Crystal  System  Functional  Remark  Passivation reaction energy (negative if exothermic) exchanging atoms with fcc Al and Ge (Fermi level at mid-gap of Ge) [eV]
Al in the Ge dangling-bond site backed by two Ge and one O, near the interface between GeO2 and Ge(001)  0.8 Å into the Ge from interface 1  HSE06  one site in one model; the defect moves or rebonds away from this site; a hybrid's energy for a metal is a doubtful reference; not checked against measurements  -2.55